Crystal, Space group, Case, Functional, Density of electronic states g(E) within roughly 0.4 eV on either side of the Fermi level [states/eV per atom]
ordered Ta0.5Nb0.5Au4Ag, "P4/mmm, No. 123", 1 + 1 superlattice, r2SCAN, 0.447